DFT results

## cubic ordered Ba₀.₅Sr₀.₅Zr₀.₅Ti₀.₅O₃ (F4̄3m, no. 216), neutral O vacancy (V(O)), pure-element reservoirs, 30-atom supercell
DFT-PBEsol results
formation energy E_f: 6.04 eV

## β-N₄Si₃ (P6₃/m, no. 176), neutral Si vacancy (V(Si)), Si-rich environment, 42 atoms per supercell
DFT-PBE results
remark: doubtful: it includes the strain energy of another functional's geometry
formation energy E_f: 11.41 eV